Zn2PAt (space group I-42d) | HSE12 | theoretical Eg^dir 2.383 eV
SrTi2O5 (space group C2) | BEEF-vdW | theoretical maximum gap around the Fermi energy 2.230 eV | theoretical energy gap between occupied and unoccupied states 2.230 eV
La3Pt2CuIn3(10-10) surface (space group P-62m), 13.3 Å film | AM05 | vacuum work function 2.22 eV
BiSb3S3Te3 (space group Pm), sheet, 2 layers | HSE06+D3 (remark: doubtful) | electron affinity 4.32 eV